First-principles data

Formula	Symmetry	Method	Result
HfTa2Co9	R-3m	DFT (r2SCAN)	5d-projected local density of states at the Fermi level per eV per hafnium atom 0.69; 5d-projected local density of states at the Fermi level per eV per tantalum atom 1.00; 3d-projected local density of states at the Fermi level per eV per cobalt atom 1.10
Ca2Pd2AgAu5	No. 127	DFT (r2SCAN)	3d-projected local density of states at the Fermi level per eV per calcium atom 0.18; 4d-projected local density of states at the Fermi level per eV per palladium atom 0.12; 4d-projected local density of states at the Fermi level per eV per silver atom 0.033; 5d-projected local density of states at the Fermi level per eV per gold atom 0.059